Formula & Symmetry & Functional & Result \\
\hline
rhombohedral LaGaTe$_2$ & R$\bar{3}$m, no. 166 & r²SCAN+rVV10 & gap slope with pressure -192 meV/GPa; calculated gap slope with log volume 6.20 eV; calculated least direct gap slope with log volume 3.62 eV; hydrostatic bulk modulus 32.3 GPa \\
Rb2US4 & I4/mmm & r²SCAN+rVV10 & electron density of states mass 6.2 m_e; effective density of conduction states at 300 K 3.8e+20 per cm³; distance to the next conduction band 0.00 eV; hole mass 1.2 m_e; hole density of states mass 1.7 m_e; effective density of valence states at 300 K 5.7e+19 per cm³ \\
Cr3Si-type Zr$_3$Hg & - & DFT-r2SCAN & states at the Fermi level per eV per atom of its element (Zr 4d) 0.85; states at the Fermi level per eV per atom of its element (Hg 5d) 0.051 \\
tetragonal Zr$_5$VSb$_2$ & I4/mcm, no. 140 & DFT-r2SCAN & volume 21.8 Å³ per atom \\
hexagonal Mn$_2$AsTe & P$\bar{6}$m2, no. 187 & DFT-r2SCAN & net moment 0.00 μB per atom \\
rhombohedral Ca$_3$Y$_3$MgS$_8$ & R$\bar{3}$m, no. 166 & DFT-r2SCAN & field gradient Vzz (Ca) -0.77 ×10²¹ V/m²; field gradient's asymmetry (Ca) 0.89; quadrupole coupling size (Ca) 0.757 MHz; highest NQR line (Ca) 0.148 MHz; field gradient Vzz (Y) 2.65 ×10²¹ V/m²; field gradient's asymmetry (Y) 0.81 \\
triclinic BaAg$_2$GeSe$_3$S & P1, no. 1 & r²SCAN+rVV10 & bulk modulus 42 GPa \\
monoclinic V$_6$Mo$_3$Mn & P2$_1$/m, no. 11 & DFT-r2SCAN & states at the Fermi level per eV per atom of its element (V 3d) 0.82; states at the Fermi level per eV per atom of its element (Mo 4d) 0.44; states at the Fermi level per eV per atom of its element (Mn 3d) 0.51 \\
monoclinic C$_8$H$_7$CuO$_2$S & Pc, no. 7 & r²SCAN+rVV10 & electrons per atom (filled shells, O 2p) 4.3; band centre from the valence band top (filled shells, O 2p) -5.30 eV; electrons per atom (filled shells, S 3p) 4.5; band centre from the valence band top (filled shells, S 3p) -5.03 eV \\
monoclinic CsReOF$_6$ & P2$_1$/c, no. 14 & r²SCAN + SOC & valence spin splitting 0.00 meV; valence spin splitting coefficient α 0.00 eV Å; conduction spin splitting 0.00 meV; conduction spin splitting coefficient α 0.00 eV Å \\
rhombohedral Cs$_4$Np$_3$VS$_8$ & R$\bar{3}$m, no. 166 & r²SCAN+rVV10 & states at Fermi level with spin-orbit coupling 0.19 per eV per atom \\
orthorhombic Ba$_5$Ga$_4$Te$_4$S$_7$ & Imm2, no. 44 & r²SCAN+rVV10 & volume 29.4 Å³ per atom \\
monoclinic Tl$_2$HfBr$_2$Cl$_4$ & C2/m, no. 12 & r²SCAN+rVV10 & calculated least direct gap 3.91 eV; calculated band gap with spin-orbit coupling 3.68 eV \\
triclinic SrV(PO$_4$)$_2$ & P$\bar{1}$, no. 2 & r²SCAN+U & energy of formation -2.68 eV per atom \\
rhombohedral LaCrF$_6$ & R$\bar{3}$m, no. 166 & r²SCAN + SOC & orbital moments (spins along c, Cr) -0.024 μB; orbital moments (spins along [110], Cr) -0.026 μB \\
tetragonal Y$_5$Ni$_2$Te & I4/mcm, no. 140 & DFT-r2SCAN & colour CIELAB (L*) 75; colour CIELAB (a*) -1; colour CIELAB (b*) 0.00; colour CIELAB (C*) 1 \\
Ba2GeN2 & Cmce & DFT-r2SCAN & shear modulus 20.1 GPa; Young's modulus 53.1 GPa; Poisson ratio 0.32; density 5.56 g/cm³; hydrostatic bulk modulus 49.8 GPa; universal anisotropy index 0.58 \\
B2 iron monosilicide & - & DFT-r2SCAN & elastic constant (C11) 525 GPa; elastic constant (C12) 147 GPa; elastic constant (C44) 112 GPa \\
monoclinic La$_5$Ag$_2$ & C2/c, no. 15 & DFT-r2SCAN & volume 33.1 Å³ per atom \\
monoclinic Ra$_2$LaPaO$_6$ & C2/m, no. 12 & DFT-r2SCAN & volume 18.5 Å³ per atom \\
Sr2Pd4Al3 & Cmce & DFT-r2SCAN & permittivity at 633 nm (ε1) -6.6; permittivity at 633 nm (ε2) 12 \\
tetragonal Na$_2$UTaO$_6$ & P4mm, no. 99 & r²SCAN+U & mean Bader basin volume (Na) 9.6 Å³; mean Bader basin volume (U) 15.3 Å³; mean Bader basin volume (Ta) 9.5 Å³; mean Bader basin volume (O) 16.2 Å³ \\
Sr2YCu2AlO7 & Ima2 & DFT-r2SCAN & electron mass (along c) 0.70 m_e; electron mass (along b) 0.70 m_e \\
orthorhombic BaLa$_3$Ru & Pmmm, no. 47 & DFT-r2SCAN & electrons per atom (filled shells, Ru 4d) 7.4; band centre from the Fermi level (filled shells, Ru 4d) -2.35 eV \\
Ca2MgCu4Si3 & P-4m2 & DFT-r2SCAN & colour CIELAB (L*) 76; colour CIELAB (a*) 8; colour CIELAB (b*) 6; colour CIELAB (C*) 10 \\
tetragonal CaFeF$_4$ & I4/mcm, no. 140 & r²SCAN+U & calculated band gap 3.31 eV \\
trigonal Li$_2$ThAs$_2$ & P$\bar{3}$m1, no. 164 & DFT-r2SCAN & distance to the next valence band 0.00 eV \\
tetragonal MgHfZr$_6$ & P4/mmm, no. 123 & DFT-r2SCAN & colour CIELAB (L*) 82; colour CIELAB (a*) 2; colour CIELAB (b*) 7; colour CIELAB (C*) 7 \\
orthorhombic Rb$_2$BeSiSe$_4$ & Fddd, no. 70 & r²SCAN+rVV10 & mean Bader charge (Rb) 0.83 e; mean Bader charge (Be) 1.64 e; mean Bader charge (Si) 2.30 e; mean Bader charge (Se) -1.40 e \\
double perovskite Ca$_2$LuTaO$_6$ & - & r²SCAN + SOC & r2SCAN gap with the coupling 4.20 eV \\
ZrRu3Ga2 & P-3m1 & DFT-r2SCAN & wavelength (dip in reflectance) 580 nm; reflectance (dip in reflectance) 44 % \\
tetragonal TiNi$_5$Sb & P4/mmm, no. 123 & DFT-r2SCAN & permittivity at 633 nm (ε1) -14; permittivity at 633 nm (ε2) 31 \\